At the r2SCAN+rVV10 level, the reaction C=C + HBr → C(Br)-CH of one molecule with one C=C bond in hydrogenated amorphous carbon (a-C:H, 36 at.% H, C96H54 cell) (at one 1.37 Å bond picked for a low product, with the attacked C bonded to 1 H and 2 C, and the double bond's other C to 3 C at angles of 108° and 127° to the bond, before the molecule comes) (remark: the glass is a bond-switching model) shows a Bader charge of the attacked C of -0.10 e and a Bader charge of the double bond's other C of 0.04 e.